First-principles data

- Ac4GeTe3 (#65), (2 0 1)-oriented surface: DFT (LDA) surface energy γ 0.58 J m⁻²
- ordered Ga0.25Al0.75P (#215), (1 1 0)-oriented surface: DFT (r2SCAN) surface energy γ 1.01 J m⁻²
- ScRhO3 (Pnma), (102) surface: DFT (r2SCAN) surface energy γ 1.93 J m⁻²
- NaSrHfSbO6 (#216), (1 0 0)-oriented surface: DFT (r2SCAN) (remark: may be polar) surface energy γ 1.39 J m⁻²
- titanium platinum antimonide (Ti6PtSb) (#200), (2 0 1)-oriented surface: DFT (r2SCAN) surface energy γ 1.96 J m⁻²
- potassium silicide (K2Si) (#166), (11-20)-oriented surface: r²SCAN+rVV10 surface energy γ 0.33 J m⁻²
- C16 Zr2Ni (I4/mcm), (211) surface, no spin: r²SCAN+rVV10 surface energy γ 2.10 J m⁻²
- MgZn2P2 (P-3m1), (20-21) surface: r²SCAN+rVV10 surface energy γ 0.83 J m⁻²
- Al3SiCN3 (#156), (11-20)-oriented surface: DFT (r2SCAN) surface energy γ 2.58 J m⁻²
- Sr8GaAl11O24Se2 (P-4), (121) surface: DFT (r2SCAN) surface energy γ 1.31 J m⁻²
- cesium lead bromide (CsPbBr3) (#62), (1 0 0)-oriented surface: r²SCAN+rVV10 surface energy γ 0.24 J m⁻²
- HoCo2Si2 (I4/mmm), (001) surface, no spin: DFT (r2SCAN) surface energy γ 1.88 J m⁻²
- CaYMg6 (P4/mmm), (112) surface: DFT (r2SCAN) surface energy γ 0.85 J m⁻²
- W3I7 (P21/c), (11-1) surface: DFT (r2SCAN) surface energy γ 0.09 J m⁻²
- barium aluminum germanide (BaAl2Ge2) (#62), (1 0 0)-oriented surface: DFT (r2SCAN) surface energy γ 0.83 J m⁻²
- silver rhodium telluride (AgRhTe4) (#10), (1 0 0)-oriented surface: r²SCAN+rVV10 surface energy γ 0.45 J m⁻²
- ZrNiPb half-Heusler, (2 1 0)-oriented surface, spin-restricted: r²SCAN+rVV10 surface energy γ 2.12 J m⁻²
- SrPd5 (P6/mmm), (10-10) surface: DFT (r2SCAN) surface energy γ 1.36 J m⁻²
- rubidium copper zirconium telluride (RbCuZrTe3) (#11), (1 0 0)-oriented surface: r²SCAN+rVV10 surface energy γ 0.35 J m⁻²
- strontium bismuth oxide (Sr7Bi3O2) (#139), (1 0 1)-oriented surface: DFT (r2SCAN) surface energy γ 0.47 J m⁻²
- mercury zinc sulfide (Hg2ZnS3) (#9), (2 2 -1)-oriented surface: r²SCAN+rVV10 surface energy γ 0.52 J m⁻²
- actinium indium selenide (Ac3InSe6) (#36), (0 2 1)-oriented surface: r²SCAN+rVV10 surface energy γ 0.63 J m⁻²
- BiMg2VO6 (Pnma), (011) surface: DFT (r2SCAN) surface energy γ 0.93 J m⁻²
- Ta-W compound TaW7 (#123), (1 0 1)-oriented surface: DFT (r2SCAN) surface energy γ 3.86 J m⁻²
- sodium gold sulfide (NaAu31S16) (#166), (11-20)-oriented surface: DFT (r2SCAN) (remark: perhaps lowered by a distortion) surface energy γ 0.53 J m⁻²
- terbium mercury selenide (Tb5HgSe4) (#87), (3 1 0)-oriented surface: r²SCAN+rVV10 surface energy γ 0.85 J m⁻²
- Be2PbGeP4 (#82), (1 0 0)-oriented surface: DFT (r2SCAN) surface energy γ 0.89 J m⁻²
- scandium tungsten silicide (ScWSi) (#189), (20-21)-oriented surface: DFT (r2SCAN) surface energy γ 2.02 J m⁻²
- Ga15BN16 (#229), (1 0 0)-oriented surface: DFT (r2SCAN) (remark: perhaps lowered by a distortion) surface energy γ 0.78 J m⁻²
- Tc2Ge (I4/mmm), (001) surface: DFT (r2SCAN) surface energy γ 1.56 J m⁻²
- CuIn2Se4 (I-4), (121) surface: r²SCAN+rVV10 surface energy γ 0.51 J m⁻²
- iron cobalt boride (FeCo2B) (#62), (1 2 1)-oriented surface: DFT (r2SCAN) surface energy γ 2.68 J m⁻²